First-principles data

Task: estimate the SOGGA result for Al3Hg3S3IBr2 [P31m, no. 157] (remark: doubtful: the cell and its end members may not have kept one structure).
Answer: enthalpy of mixing ΔH_mix from the P3m1 end members HgAlSBr and HgAlSI -13.40 meV per atom

Task: estimate the HSE06 result for Al3Hg3S3I2Br [P31m, no. 157] (remark: doubtful: it includes the strain energy of another functional's geometry).
Answer: enthalpy of mixing ΔH_mix from the P3m1 end members HgAlSBr and HgAlSI -2.211 meV per atom